Relaxed structures from a DFT study of Cl on O's site next to Y on Zr's site in ZrO2 (P21/c); on the O site with 3 Zr at a mean 2.09 Å

They can include metastable forms, forms that only their symmetry keeps from distorting, and reference structures, such as a clean host or a free molecule. Many lattices were held, and may come from another functional. Learned potentials proposed many of the starting structures, and made any amorphous part.

A supercell with the defect (1 Cl, 95 O, 1 Y and 47 Zr atoms, charge -1, net moment 1 μB), relaxed in HSE06:
144
Lattice="-4.2917 -10.4497 -5.2508 4.2917 -10.4497 5.2508 -11.1685 5.2249 5.2802" pbc="T T T"
Zr -3.382 -10.231 -3.734
O -4.952 -9.122 -2.765
O -4.505 -6.614 -2.531
O -4.453 -11.778 -2.45
O -2.574 -14.775 -1.819
O -7.8 -9.557 -1.798
O -2.621 -9.571 -1.827
O -2.751 -4.557 -1.801
Zr -6.064 -10.665 -1.541
Zr -6.066 -5.475 -1.525
Zr -3.809 -13.294 -1.081
Zr -8.975 -8.055 -1.081
Zr -3.816 -8.069 -1.101
O -2.08 -17.411 -0.823
O -7.238 -12.18 -0.812
O -2.084 -12.174 -0.796
O -12.398 -6.951 -0.788
O -7.257 -6.983 -0.774
O -2.061 -7.023 -0.807
O -0.194 -19.543 -0.141
O -5.394 -14.413 -0.09
O -0.21 -14.395 -0.128
O -10.544 -9.171 -0.097
O -5.385 -9.192 -0.122
O -0.216 -9.208 -0.11
O -10.56 -3.957 -0.101
O -0.167 -4.047 -0.126
O -5.712 -4.025 0
O -4.928 -11.726 0.143
O -10.079 -6.482 0.147
O -4.903 -6.541 0.131
O -3.236 -3.556 0.732
O -3.067 -13.951 0.806
O -8.222 -8.713 0.841
O -3.052 -8.744 0.807
O -13.344 -3.482 0.833
O -8.301 -3.434 0.874
Zr -1.344 -18.056 1.099
Zr -6.48 -12.834 1.111
Zr -1.338 -12.835 1.093
Zr -11.646 -7.613 1.122
Zr -6.499 -7.614 1.111
Zr -1.331 -7.641 1.115
Zr -11.611 -2.394 1.133
Zr -6.521 -2.389 1.143
Y -1.343 -2.489 1.177
Zr -4.257 -15.452 1.547
Zr 0.92 -15.466 1.531
Zr -4.25 -10.235 1.529
Zr 0.94 -10.243 1.508
Zr 0.927 -5.027 1.529
Zr -4.253 0.209 1.535
Zr -9.394 -10.225 1.55
Zr -9.402 -5.001 1.558
Zr -4.283 -5.044 1.551
O -2.566 -16.59 1.823
O -7.675 -11.328 1.838
O -2.557 -11.345 1.828
O -12.826 -6.099 1.844
O -7.678 -6.084 1.838
O -2.521 -6.129 1.834
O -2.556 -0.814 1.812
O -7.702 -0.856 1.856
O -0.789 -14.391 2.444
O -5.839 -14.324 2.523
O -10.953 -9.094 2.527
O -5.818 -9.112 2.516
O -0.628 -9.131 2.518
O -10.968 -3.877 2.544
O -5.829 1.348 2.52
O -0.6 -3.977 2.598
O -5.82 -3.882 2.573
O -0.257 -11.841 2.723
O -5.363 -17.022 2.763
O -10.486 -11.771 2.764
O -5.356 -11.794 2.768
O -10.51 -6.569 2.774
O -5.372 -6.585 2.761
O -0.185 -6.604 2.756
O -10.51 -1.342 2.781
O -5.367 -1.341 2.763
O -8.647 -14.787 3.444
O -3.53 -14.798 3.44
O -3.489 -9.565 3.437
O -3.466 -4.335 3.425
O -8.648 -9.587 3.475
O 1.704 -9.63 3.459
O -8.659 -4.36 3.494
O -8.643 0.911 3.459
Zr -6.924 -15.89 3.747
Zr -1.77 -10.688 3.724
Zr -6.899 -10.647 3.742
Zr -1.751 -5.461 3.737
Zr -6.926 -0.196 3.733
Zr -12.055 -10.653 3.758
Zr -12.076 -5.446 3.753
Zr -6.928 -5.439 3.755
Zr -12.112 -0.242 3.753
Cl 2.374 -12.553 3.852
Zr 0.131 -13.512 4.178
Zr -4.684 -13.286 4.172
Zr -9.762 -13.216 4.185
Zr -9.822 -8.053 4.178
Zr -4.673 -8.06 4.164
Zr 0.49 -8.078 4.159
Zr -9.843 -2.822 4.19
Zr -4.671 -2.832 4.154
Zr -9.849 2.41 4.181
O -8.075 -7.005 4.429
O -8.068 -12.173 4.466
O -2.968 -12.189 4.46
O -2.96 -6.96 4.46
O -8.108 -1.721 4.458
O -6.245 -9.16 5.15
O -1.093 -9.186 5.129
O -6.24 -3.945 5.158
O -10.935 4.054 5.322
O -10.923 -11.698 5.391
O -5.783 -11.692 5.395
O -0.669 -11.733 5.375
O -10.91 -6.494 5.396
O -5.759 -6.48 5.364
O -0.628 -6.505 5.374
O -10.939 -1.308 5.418
O -5.779 -1.251 5.379
O -9.086 -8.667 6.131
O -3.92 -8.714 6.07
O 1.227 -8.712 6.052
O -3.907 -3.484 6.051
O -9.104 -3.414 6.117
O -9.09 1.762 6.092
Zr -7.348 -2.356 6.34
Zr -7.348 -7.582 6.369
Zr -2.191 -7.626 6.356
Zr -5.12 -10.207 6.809
Zr -5.061 -5.007 6.756
O -8.383 -5.883 6.893
O -8.51 -11.321 7.054
O -3.362 -6.092 7.069
O -8.502 -0.849 7.084
O -6.669 -9.081 7.775
O -6.615 -3.813 7.759
O -6.15 -6.524 7.973
Zr -7.593 -5.213 8.906
